First-principles data

formula, symmetry, case, method, remark, result
Ge2Sn (101) surface, I41/amd, "8.2 Å film, hydrogen-capped", LDA, -, excess energy per unit surface area vs. the bulk and free H2 molecules 0.215 J m-2
Al9BaNi2, P6/mmm, "Cu substitutional on Ni (Cu_Ni), 1 in 4", PBEsol, -, ΔE_sub 1.6 eV
As3Ga2In (100) surface, C2, 12.3 Å film, PBEsol, -, ionization energy 4.9 eV
B4 MgSe, -, "P substitutional on Se (P_Se), 1 in 24", HSE06, doubtful: it includes the strain energy of another functional's geometry, ΔE_sub 3.2 eV
Al2NiPt2Ti, Pm, -, r²SCAN, -, mean atomic volume 14 Å³ per atom
Mg4STe3, Pmm2, "Cl substituting for S, 1 in 4", MACE-MPA-0 (machine-learned potential), doubtful, ΔE_sub 0.4 eV
AlGaN3Sc, Cmc21, "neutral Sc monovacancy (V_Sc), 24-atom cell", r²SCAN, -, total magnetic moment per cell 3 μB; largest on-site spin moment 0.917 μB
CrIn2O6Sc, R3, -, HSE06, -, shear modulus (VRH average) 87.62 GPa; Hill Young's modulus EH 228.2 GPa; elastic stiffness c11 333.9 GPa; elastic stiffness c12 160.9 GPa; elastic stiffness c13 126.1 GPa; elastic stiffness c33 258.5 GPa
Hf4SSe6Te, P3m1, "neutral Hf vacancy (site 2 of 4), 36-atom cell, from the pure elements", r²SCAN+D3(BJ), -, formation enthalpy 8.4 eV
AgGe2Ir, Pmn21, -, PBEsol, -, lattice constant a 3.684 Å; b lattice parameter 5.773 Å; unit-cell edge length c 6.195 Å; mass per unit volume 11.22 g/cm3; mean NN distance 2.480 Å; shortest interatomic contact 2.473 Å
marcasite-type As2Ni (100) surface, -, 11.8 Å film, r²SCAN, -, mean NN distance 2.305 Å; slab thickness between the outermost nuclei 11.27 Å; shortest interatomic contact 2.245 Å
AgAl3Ni (11-20) surface, R3m, 4.2 Å film, r²SCAN, -, work function φ 4.4 eV